DFT results

GGA-PBE run on thortveitite-type Cd2O7V2, under biaxial strain of -3.6% in the (001) plane, other dimensions fixed finished: hole conductivity effective mass (directional harmonic mean) = 1.761 m0, E(ε) − E(0) = 22.92 meV atom⁻¹, mean biaxial stress (tension positive) = -7.255 GPa
revTPSS run on rhombohedral Li2NbO6Ta (space group R-3, rhombohedral) (remark: doubtful) finished: hole conductivity effective mass (directional harmonic mean) = 0.796 m0
r²SCAN run on B1 BrRb, +2% equibiaxial strain in (001) finished: hole conductivity effective mass (directional harmonic mean) = 1.514 m0
AM05 run on cubic perovskite AlO3Y (space group Pm-3m, cubic) finished: hole conductivity effective mass (directional harmonic mean) = 0.727 m0
GGA-PBEsol run on rhombohedral Al3As4In4P3 (space group R3m, rhombohedral), +1% equibiaxial strain in (0001) finished: hole conductivity effective mass (directional harmonic mean) = 0.141 m0, E(ε) − E(0) = 2.093 meV atom⁻¹, mean biaxial stress (tension positive) = 1.362 GPa
GGA-PBE run on BiInSb4Te9, two-dimensional crystal (remark: doubtful: the k-points may have missed a band edge, or a crossing of bands) finished: hole conductivity effective mass (directional harmonic mean) = 0.519 m0
GGA-PBEsol run on cubic HfO3Sr (remark: doubtful) finished: hole conductivity effective mass (directional harmonic mean) = 1.223 m0
GFN1-xTB (tight binding) run on PtSe2, two-dimensional crystal, +2.4% in-plane uniaxial strain perpendicular to the shortest lattice vector finished: hole conductivity effective mass (directional harmonic mean) = 1.802 m0, E(ε) − E(0) = 3.312 meV atom⁻¹, in-plane uniaxial stress (+ tensile, − compressive) = 1.116 N/m
GGA-PBE run on monoclinic Al3As4Ga (space group Cm, monoclinic), [001]–[010] shear strain: +3% finished: hole conductivity effective mass (directional harmonic mean) = 0.233 m0
PBE+D2 run on orthorhombic GeO6Si2 (space group C222, orthorhombic), at 20 GPa finished: hole conductivity effective mass (directional harmonic mean) = 1.495 m0
rSCAN run on monoclinic Nb2O10TaV (space group Cm, monoclinic), at 2.5 GPa (remark: doubtful: the cells may differ in a second way, such as a distortion that only some of them made, so their differences needn't come from the stated change) finished: hole conductivity effective mass (directional harmonic mean) = 2.209 m0
PBE+D3(BJ) run on trigonal Mo4S5Se3 (space group P3m1, trigonal), -2.4% equibiaxial strain in (0001) finished: hole conductivity effective mass (directional harmonic mean) = 1.278 m0, E(ε) − E(0) = 18.23 meV atom⁻¹, mean biaxial stress (tension positive) = -6.772 GPa
GGA-PBE run on SnPtS4 (space group P2/m) finished: hole conductivity effective mass (directional harmonic mean) = 0.478 m0
GGA-PBE run on HfSe4Zr, two-dimensional crystal, +2% equibiaxial in-plane strain finished: hole conductivity effective mass (directional harmonic mean) = 0.182 m0
AM05 run on trigonal AlInN3Sc (space group P3m1, trigonal) finished: hole conductivity effective mass (directional harmonic mean) = 0.610 m0
r2SCAN+D3(BJ) run on Al4Se3S (space group P3m1), +1.6% biaxial strain in the (0001) plane finished: hole conductivity effective mass (directional harmonic mean) = 0.536 m0, E(ε) − E(0) = 4.720 meV atom⁻¹, mean biaxial stress (tension positive) = 1.952 GPa